DFT results

BiCaAsO6 in P312, no. 149 (under biaxial strain of -0.5% in the (11-20) plane) was studied in MACE-MPA-0+D3(BJ) (machine-learned potential), where its volume equals 13 Å³ per atom.

ZnCoZr in Cmcm, no. 63 (+1.6% [001] uniaxial strain) was studied in HSE06, where its density of states N(E) averaged over approximately E_F ± 0.2 eV equals 0.426 states/eV per atom, its strain energy E_s equals 1.893 meV atom⁻¹ and its applied uniaxial stress (σ > 0 for tension) equals 2.512 GPa.

AlGaLu3N5 in I4mm, no. 107 was studied in HSE06, where its computed E_gap equals 1.2 eV.

As measured, BiVO4 (phase not stated) has a refractive index of 2.45 (single crystal, at 670 nm, mean refractive index). Within vdW-DF2, bismuth vanadium tetraoxide in C2, no. 5 is found to have a strong optical absorption onset E_onset at 10 μm⁻¹ of 3.433 eV, an optical reflectance for 589 nm light of 17.09 %, a refractive index n (λ = 589 nm) of 2.410, a k (589 nm) of 0.000, a refractive index n (λ = 193 nm) of 2.214 and a k (193 nm) of 1.656.